gas-phase dissociation ZnCl2(NMe3)⁻ → ZnCl2⁻ + NMe3 by ωB97M-V//ωB97X-D3(BJ) (remark: not checked against measurements) → ΔE_diss(0 K) 0.41 eV
α-cristobalite SiO2(101) with a single-silanol density of 4.9 nm⁻², reaction O-GaMe2* + NH2 → O-GaMe(CH2)* + NH3 (hydrogen abstraction by a radical; following O-H* + GaMe3 → O-GaMe2* + CH4; the grafted Ga is bonded to one O and one OH of the surface), 1.63 nm² cell by r2SCAN+rVV10 (remark: not checked against measurements) → reaction energy with reactants and products at infinite separation -0.30 eV, reaction energy from isolated reactants to adsorbed products (before desorption) -0.97 eV, gaseous product desorption energy 0.67 eV
m-HfO2(-111) fluorinated to 18.3 F per nm², ligand transfer F* + TiCl4 → Cl* + TiFCl3, which hands Cl to a top Hf atom (originally bonded to 5 F and 3 O; already with 1 Cl in place of as many F), 1.31 nm² cell by HSE06-D3(BJ)//r2SCAN+rVV10 (remark: not checked against measurements; the starting surface has a lower form; the surface is metastable, as it has a lower form) → binding energy of the reactant on the surface before reaction (negative if bound) -0.71 eV, reaction energy from the separated reactants to the adsorbed products, before desorption -0.35 eV
β-Si3N4, P_Si, with the pure elements as reservoirs by r2SCAN with HSE06 band edges (remark: not checked against measurements) → formation energy (EF = Eg/2) 3.01 eV, most stable charge state with the Fermi level at midgap 1 e
gas-phase ion-pair formation e⁻ + HfF4(thf) → HfF4⁻ + THF⁺ + e⁻, thf: tetrahydrofuran by PBE0-D3(BJ)//ωB97X-D3(BJ) (remark: not checked against measurements) → thermochemical threshold at 0 K 9.60 eV
V_O defect in the interface region of a-SiO2 on a-InGaZnO4, 2.2 Å into the amorphous InGaZnO4 from interface 1 by HSE06 (remark: one site in one model; shallow levels aren't counted; a lower structure may be missing) → equilibrium trap charge state with EF at Ev of a-InGaZnO4 2 e, stable charge state with the Fermi level at the conduction band minimum of a-InGaZnO4 0.00 e
TiN [Fm-3m], free-standing 0.75 nm thick (110) film, 5 atomic layers by PBEsol on rescaled r2SCAN geometries (remark: this method missed its lab check on elements' work functions) → work function Φ 3.07 eV
amorphous InGaZnO_x (In/Ga/Zn molar ratio 1/3/6), 12 O atoms (those within 4 Å of the defect) at interstitial H (charge -1; as H on metal; nearest metals Ga at 1.6 Å, In at 2.4 Å, Zn at 2.9 Å, Ga at 2.9 Å and Ga at 3.0 Å) by r²SCAN (remark: not checked against measurements; a learned potential made the glass; usually not the lowest form at this charge; without the cell's charged background, about 0.2 eV higher per unit of positive charge) → initial-state ⟨EB(defect) − EB(no defect)⟩ for the O 1s level of the same atoms -0.01 eV
bare Ir(111), RuO4 adsorbed, 1.02 nm² cell, gas at 10 Pa by transition-state theory on optB88-vdW//r2SCAN+rVV10 (remark: not checked against measurements; a lower, reacted state exists) → log10 of the equilibrium fractional coverage of the molecular (non-dissociated) precursor state at 250 °C, ignoring its reactions 0.0
MgAl2O4 spinel [Fd-3m, #227], Cr_i, with the pure elements as reservoirs by HSE06 (remark: a lower state may be missing; a hybrid suits this metal reservoir poorly; not checked against measurements) → formation energy (EF = Eg/2) 3.81 eV, most stable charge state with the Fermi level at midgap 3 e, energy of formation for net charge +4 with the electron chemical potential at the VBM -7.03 eV, energy of formation for net charge +3 with the electron chemical potential at the VBM -6.96 eV, energy of formation for net charge +2 with the electron chemical potential at the VBM -3.25 eV, energy of formation for net charge +1 with the electron chemical potential at the VBM 1.85 eV
bare (110) face of molybdenum, reaction RuCp2 → C10H9Ru* + H* (by C-H scission; RuCp2 = bis(cyclopentadienyl)ruthenium), 1.12 nm² cell by RPBE//r2SCAN+rVV10 (remark: r2SCAN+rVV10 missed its lab check on barriers; crowded by its periodic images) → TS energy relative to separated reactants -0.50 eV
C54-TiSi2(001)/O (6.8 nm⁻²)/C54-TiSi2(001) junction, listed from the bottom up, close-packed rows parallel, with a the shortest axis and c the longest by RPBE (remark: the same calculation in r2SCAN missed its lab check; an idealized interface; the parted faces rebuild; a lower structure may exist) → work of separation W_sep at the weakest plane 0.95 J m⁻²